Computed values

## pristine Rh(111), surface Rh atom (bonded to 9 Rh, and to Ti of the adsorbate; level with the adsorbate-free surface's top heavy atom; one of 2 alike) beside the adsorbed product of the step TiCl3* → TiCl2* + Cl* (earlier: TiCl4 dissociates at its bond to Cl), coverage = 1.01/nm2
RPBE ΔSCF on r2SCAN+rVV10 geometries results
remark: its lab check passed, but had no case like this; the product may have lower forms
core-level Rh 3d5/2 binding energy (from the Fermi level, calibrated to one measured line): 307.02 eV
core-level Rh 3d5/2 binding-energy shift (relative to the substrate's own line): -0.20 eV